First-principles data

When PH3 adsorbed on Si-terminated IrSi(011) (axes b < a < c) is calculated with detailed balance with unit sticking on RPBE//rev-vdW-DF2 (remark: the same calculation in rev-vdW-DF2 missed its lab check on binding energies), the log10(kd/s⁻¹) for desorption at 200 °C is 10.6, the log10(kd/s⁻¹) for desorption at 300 °C is 11.5 and the log10(kd/s⁻¹) for desorption at 400 °C is 12.2.
We ran detailed balance with unit sticking on r²SCAN+rVV10//rev-vdW-DF2 on surface-bound SiCl2 on (10-11)-oriented hexagonal MoSi2 with silicon termination (remark: the same calculation in rev-vdW-DF2 missed its lab check on binding energies; some starts fell apart, so it may be short-lived) and found that its log10(kd/s⁻¹) for desorption at 200 °C is -11.2, its log10(kd/s⁻¹) for desorption at 300 °C is -6.3 and its log10(kd/s⁻¹) for desorption at 400 °C is -2.9.
When C6H6 on tetragonal WSi2(112) with Si termination is calculated with detailed balance with unit sticking on optB88-vdW//rev-vdW-DF2 (remark: the same calculation in rev-vdW-DF2 missed its lab check on binding energies), the log10(kd/s⁻¹) for desorption at 200 °C is 7.1, the log10(kd/s⁻¹) for desorption at 300 °C is 8.8 and the log10(kd/s⁻¹) for desorption at 400 °C is 10.0.
When HCl adsorbed on the Si-terminated CoSi2(111) surface is calculated with detailed balance with unit sticking on rev-vdW-DF2 (remark: this method missed its lab check on binding energies), the log10(kd/s⁻¹) for desorption at 200 °C is 11.9, the log10(kd/s⁻¹) for desorption at 300 °C is 12.2 and the log10(kd/s⁻¹) for desorption at 400 °C is 12.4.
We ran detailed balance with unit sticking on rev-vdW-DF2 on SiH2F2 on Ni-terminated δ-Ni2Si(100), indexed with b < a < c (remark: this method missed its lab check on binding energies) and found that its log10(kd/s⁻¹) for desorption at 200 °C is -1.9, its log10(kd/s⁻¹) for desorption at 300 °C is 1.3 and its log10(kd/s⁻¹) for desorption at 400 °C is 3.5.
We ran detailed balance with unit sticking on r²SCAN+rVV10//rev-vdW-DF2 on O2 adsorbed on the Si-terminated NbSi2(10-12) surface (remark: the same calculation in rev-vdW-DF2 missed its lab check on binding energies; some starts fell apart, so it may be short-lived) and found that its log10(kd/s⁻¹) for desorption at 200 °C is -11.2, its log10(kd/s⁻¹) for desorption at 300 °C is -6.4 and its log10(kd/s⁻¹) for desorption at 400 °C is -3.1.
We ran detailed balance with unit sticking on optB88-vdW//rev-vdW-DF2 on Al(C2H5)F2/NiAl(110) with mixed Al/Ni termination (remark: the same calculation in rev-vdW-DF2 missed its lab check on binding energies) and found that its log10(kd/s⁻¹) for desorption at 200 °C is -1.6, its log10(kd/s⁻¹) for desorption at 300 °C is 1.8 and its log10(kd/s⁻¹) for desorption at 400 °C is 4.1.
We ran detailed balance with unit sticking on rev-vdW-DF2 on CpH adsorbed on Si-terminated PtSi(011) (axes b < a < c) (remark: this method missed its lab check on binding energies) and found that its log10(kd/s⁻¹) for desorption at 200 °C is -4.1, its log10(kd/s⁻¹) for desorption at 300 °C is -0.2 and its log10(kd/s⁻¹) for desorption at 400 °C is 2.5.
When Mo(110) with adsorbed CH3CHCH2 is calculated with detailed balance with unit sticking on optB88-vdW//rev-vdW-DF2 (remark: the same calculation in rev-vdW-DF2 missed its lab check on binding energies), the log10(kd/s⁻¹) for desorption at 200 °C is 0.3, the log10(kd/s⁻¹) for desorption at 300 °C is 3.4 and the log10(kd/s⁻¹) for desorption at 400 °C is 5.5.
We ran detailed balance with unit sticking on RPBE//rev-vdW-DF2 on Br adatom on Hf/N-terminated HfN(100) (remark: the same calculation in rev-vdW-DF2 missed its lab check on binding energies; the program warned about an electronic state) and found that its log10(kd/s⁻¹) for desorption at 200 °C is -27.6, its log10(kd/s⁻¹) for desorption at 300 °C is -20.4 and its log10(kd/s⁻¹) for desorption at 400 °C is -15.3.
When HN(CH3)2 adsorbed on Si-terminated HfSi(210) (axes b < c < a) is calculated with detailed balance with unit sticking on RPBE//rev-vdW-DF2 (remark: the same calculation in rev-vdW-DF2 missed its lab check on binding energies), the log10(kd/s⁻¹) for desorption at 200 °C is 9.4, the log10(kd/s⁻¹) for desorption at 300 °C is 10.7 and the log10(kd/s⁻¹) for desorption at 400 °C is 11.5.
We ran detailed balance with unit sticking on optB88-vdW//rev-vdW-DF2 on Al/Co-terminated CoAl(110) with adsorbed cyclo-CH(CH2CH3)CH2CH2CH2CH2 (remark: the same calculation in rev-vdW-DF2 missed its lab check on binding energies) and found that its log10(kd/s⁻¹) for desorption at 200 °C is 8.6, its log10(kd/s⁻¹) for desorption at 300 °C is 10.1 and its log10(kd/s⁻¹) for desorption at 400 °C is 11.1.
We ran detailed balance with unit sticking on RPBE//rev-vdW-DF2 on C2H2/RhAl(110) with mixed Al/Rh termination (remark: the same calculation in rev-vdW-DF2 missed its lab check on binding energies) and found that its log10(kd/s⁻¹) for desorption at 200 °C is -0.5, its log10(kd/s⁻¹) for desorption at 300 °C is 2.5 and its log10(kd/s⁻¹) for desorption at 400 °C is 4.7.
When CH3CH2CH2CH3 adsorbed on Ru(10-15) is calculated with detailed balance with unit sticking on r²SCAN+rVV10//rev-vdW-DF2 (remark: the same calculation in rev-vdW-DF2 missed its lab check on binding energies), the log10(kd/s⁻¹) for desorption at 200 °C is 4.9, the log10(kd/s⁻¹) for desorption at 300 °C is 6.8 and the log10(kd/s⁻¹) for desorption at 400 °C is 8.2.
When the SiH3N(CH3)2–TiSi2(131) adsorption system (Strukturbericht C54 substrate, Si/Ti termination, Miller indices in the a < b < c setting) is calculated with detailed balance with unit sticking on optB88-vdW//rev-vdW-DF2 (remark: the same calculation in rev-vdW-DF2 missed its lab check on binding energies; some starts fell apart, so it may be short-lived), the log10(kd/s⁻¹) for desorption at 200 °C is -0.2, the log10(kd/s⁻¹) for desorption at 300 °C is 3.0 and the log10(kd/s⁻¹) for desorption at 400 °C is 5.2.
When AlH(CH3)Br adsorbed on the Al-terminated Al3Ta(110) surface is calculated with detailed balance with unit sticking on rev-vdW-DF2 (remark: this method missed its lab check on binding energies), the log10(kd/s⁻¹) for desorption at 200 °C is -3.5, the log10(kd/s⁻¹) for desorption at 300 °C is 0.1 and the log10(kd/s⁻¹) for desorption at 400 °C is 2.7.